formula & symmetry & case & method & volume [Å³ per atom] \\
\hline
orthorhombic Pt$_{3}$NiCu$_{8}$ & Pmmm, #47 & -0.75% uniaxial strain along [100] & DFT-PBEsol & 12.3 \\